First-principles data

(130) tetragonal Zr6GeSi surface in P-4 by r2SCAN → surface energy 1.9 J/m²
LiBaPdAlS4 in I-4 by QSGW with the vertex → band gap by QSGW with the vertex 1.90 eV, least direct gap by QSGW with the vertex 1.90 eV
monoclinic Ni(NO3)2 (nickel nitrate) in P21/c, (10-1) facet by r2SCAN+U+rVV10 → surface energy 0.5 J/m²
orthorhombic Cu2Nb3O10 in Pbcn by r2SCAN → volume 11 Å³ per atom
trigonal Zr7N9 in P-31m by r2SCAN → magnetic moment 0.0 μB per atom
tetragonal W5Si3 (pentatungsten trisilicide) in P4/nmm by LDA → volume 14 Å³ per atom
rhombohedral HfTi2Mo3C6 in R3m by r2SCAN → formation energy -0.6 eV per atom
tetragonal Li2MgSnSe4 in I-42m by r2SCAN+rVV10 → formation energy -1.1 eV per atom
tetragonal AgInGeS4 in I-4 by HSE06 → computed band gap 2.6 eV
trigonal CaMg2N2 (calcium magnesium nitride) in P-3m1, (0001) facet by r2SCAN → surface energy 0.9 J/m²
rhombohedral CsRhGeSe2S2 in R3 by r2SCAN → density 4.25 g/cm³, energy above competing phases 43 meV/atom, cohesive energy 3.73 eV/atom
(103) tetragonal NaAg2Mg2Ga3S8 surface in P-4 by r2SCAN → surface energy 0.7 J/m²
(01-15) rhombohedral TiTa3Re4 surface in R-3m by r2SCAN → surface energy 3.6 J/m²
monoclinic NaMoAs in P21/m by HSE06 → computed band gap 0.0 eV
cubic CaMgTe2 in Fd-3m by r2SCAN+rVV10 → binding energy of a hydrogen-like donor 33.1 meV, orbital radius of a hydrogen-like donor 14.5 Å, static permittivity that screens a point charge 14.9
(11-1) triclinic Na8GaAl4HSi6BO26F surface in P1 by r2SCAN (remark: may be polar) → surface energy 1.0 J/m²